compound & space group & case & lab value & method & formation energy [eV per atom] \\
\hline
monoclinic AgBi$_{2}$GaO$_{5}$ & P2$_{1}$ & - & - & r²SCAN+rVV10 & -1.29 \\
triclinic Ag$_{2}$S$_{2}$O$_{5}$ & P1 & - & - & r²SCAN+rVV10 & -0.95 \\
hexagonal Nb$_{3}$N & P6$_{3}$22 & - & - & DFT (r2SCAN) & -0.73 \\
tetragonal Ag$_{2}$InAs & P4/nmm & - & - & r²SCAN+rVV10 & 0.08 \\
triclinic PtIn$_{2}$Se$_{5}$ & P$\bar{1}$ & - & - & r²SCAN+rVV10 & -0.50 \\
orthorhombic CrMoF$_{7}$ & Cmcm & - & - & r²SCAN+U+rVV10 & -2.70 \\
LaFe3O6 & Iba2 & - & - & DFT (r2SCAN) & -2.12 \\
monoclinic Cs$_{3}$LaBi$_{2}$Se$_{6}$ & C2/m & - & - & r²SCAN+rVV10 & -1.31 \\
orthorhombic Be$_{3}$Zn$_{3}$P$_{4}$ & Pmm2 & - & - & DFT (r2SCAN) & -0.26 \\
Sc2ZrTaN5 & Cm & - & - & DFT (r2SCAN) & -1.75 \\
Pr3Pt3Bi4 & I-43d & no spin & - & DFT (r2SCAN) & -0.96 \\
Co3WN5 & C2221 & - & - & DFT (r2SCAN) & 0.14 \\
tetragonal KU$_{2}$O$_{6}$ & P4mm & - & - & r²SCAN+U & -3.17 \\
tetragonal YFeOs & P4$_{1}$22 & - & - & DFT (r2SCAN) & -0.24 \\
BaSnVN3 & P21/c & - & - & DFT (r2SCAN) & -0.79 \\
orthorhombic Cr$_{2}$CuAs$_{2}$ & Immm & - & - & r²SCAN+rVV10 & -0.29 \\
tetragonal Mn$_{2}$Co$_{4}$RhGa$_{8}$ & P4/mmm & - & - & DFT (r2SCAN) & -0.22 \\
monoclinic Mn$_{2}$F$_{5}$ & C2/m & - & - & r²SCAN+U & -2.85 \\
tetradymite-type Bi2Te2Se & R-3m & - & formation enthalpy -112 kJ/mol, or -0.232 eV/atom & r²SCAN+rVV10 & -0.34 \\
triclinic Zr$_{2}$IrSn & P$\bar{1}$ & - & - & DFT (r2SCAN) & -0.79 \\
monoclinic Ga$_{2}$RuOS$_{2}$ & Pc & - & - & r²SCAN+rVV10 & -0.96 \\
orthorhombic Sr$_{3}$LaWN$_{5}$ & Cmcm & - & - & DFT (r2SCAN) & -0.99 \\
MgScSbO5 & Cc & - & - & r²SCAN+rVV10 & -2.72 \\
orthorhombic Ba$_{2}$BiCoO$_{5}$ & Ama2 & - & - & r²SCAN+U & -2.09 \\